Computed values

compound & system & method & remark & minimum nonbonded W(ads)···H(surf) distance [angstrom] & maximum change in W–F bond length upon adsorption [angstrom] \\
\hline
WF₆(ads) on TiN(111) with NH termination, one NH on every next nitrogen lattice site & coverage 1.08 per nm², intact & r2SCAN+rVV10 & an idealized termination & 3.22 & 0.067 \\